Simulation summary

CsNa2Bi (Fm-3m), (110) surface, 11.5 Å film
functional: DFT-r2SCAN
theoretical electronic band gap: 0.44 eV

LiAuH2 (R-3m), (10-10) surface, 9.1 Å film
functional: DFT-r2SCAN
theoretical electronic band gap: 0.44 eV